- double perovskite Sr2CrMoO6 (space group Fm-3m): hybrid DFT (HSE06) calculated band gap 1.1 eV
- rhombohedral CuAuF6 (space group R-3): DFT (r2SCAN) mean atomic volume 13 Å³/atom
- tetragonal Mn2ZnAl2Si2 (space group I4/mmm), double counting: fixed, kelvin: 600: PBEsol+DMFT at 600 K with a fixed double counting relative DMFT spectral weight of the magnetic ions at the poorer gap edge (taken as 0 for no gap or a gap set by a wide band) 0.0 %, average long-lived magnetic moment of the Mn atoms from DMFT 0.0 μ_B
- orthorhombic RhBi3 (space group Pnma): DFT (r2SCAN) formation energy from the elements 0.0 eV/atom
- monoclinic MgTiSCl3 (space group Pc): r2SCAN+U+rVV10 maximum local magnetic moment 0.78 μ_B, net magnetization 0.00 T, energy of the lowest non-ferromagnetic order relative to the ferromagnetic state -12 meV per magnetic atom
- Rb2KScF6 (space group P21/c): DFT (r2SCAN) mass density 3.36 g/cc, energy relative to competing phases -15 meV atom⁻¹, atomization energy per atom 4.73 eV/atom
- trigonal Rb3La2H6 (space group P-3m1): DFT (PBE) formation energy from the elements -0.3 eV/atom
- tetragonal Mn4Rh5As (space group P4/m): DFT (r2SCAN) energy of the lowest non-ferromagnetic order relative to the ferromagnetic state 28 meV per magnetic atom
- tetragonal La2CeO4Te (space group P4/mmm): DFT (PBE) formation energy from the elements -3.1 eV/atom
- monoclinic Cs3Cu2Br5 (space group P2_1/m): DFT (LDA) mass density 4.71 g/cc
- tetragonal Zr5RuSb2 (space group I4/mcm): DFT (r2SCAN) calculated band gap 0.0 eV
- orthorhombic RbPbSb (space group Imm2): r2SCAN+rVV10 mass density 6.11 g/cc, energy relative to competing phases 21 meV atom⁻¹, atomization energy per atom 2.64 eV/atom
- D03 V3Ga: DFT (r2SCAN) calculated E_g (direct) 0.28 eV
- hexagonal LuTiVB6 (space group P6/mmm): DFT (r2SCAN) calculated band gap 0.0 eV
- Ni2MnO3 (space group P-3m1): r2SCAN+U magnetic moment per atom 0.0 μB per atom
- Li3AlTiO5 (space group Pna21): DFT (r2SCAN) calculated E_g (direct) 5.24 eV